{"formula": "CuAlSSe(010)", "sg": "Cc", "case": "slab thickness = 7.6 Å", "xc": "HISS", "ionization potential (IP) [eV]": 6.7}
{"formula": "La₂IrPd₃Ga₄", "sg": "P4̄m2", "case": "neutral interstitial Pd (Pdᵢ), vs. pure elements, 30 atoms/cell", "xc": "PET-MAD-S 1.6 (machine-learned potential)", "formation energy [eV]": 0.6}
{"formula": "Hf₂ZrC₂N", "sg": "P3m1", "case": "substitutional Mo impurity at the Hf site (Mo_{Hf}) (next to 3 C and 3 N), on 1 of 8 sublattice sites", "xc": "HSE06", "substitutional energy [eV]": 3.3}
{"formula": "Ba₂CaPt₇Al₂", "sg": "R3̄m", "case": "neutral antisite Pt on the Al sublattice (Pt_{Al}), vs. pure elements, 48 atoms/cell", "xc": "TM", "remark": "doubtful: it includes the strain energy of another functional's geometry", "formation energy [eV]": 1.9}
{"formula": "ScIrGa₂(001)", "sg": "P2₁/m", "case": "slab thickness = 14.4 Å", "xc": "r2SCAN", "DOS within ~0.2 eV of EF [states/eV per atom]": 0.521}
{"formula": "FeCuO", "sg": "P4/nmm", "xc": "MVS", "remark": "not the ground state", "DOS within ~0.2 eV of EF [states/eV per atom]": 0.621, "spin polarization near EF [%]": -81.68, "maximum site-projected spin moment [μB]": 3.685}
{"formula": "TaW₄Ir₅", "sg": "P4/mmm", "xc": "PBEsol", "compression modulus [GPa]": 350}
{"formula": "SrMg₄La₅", "sg": "P4/mmm", "case": "substitutional Ca impurity at the La site (Ca_{La}) (8-fold site), on 1 of 20 sublattice sites", "xc": "HSE06", "DOS within ~0.4 eV of EF [states/eV per atom]": 0.899}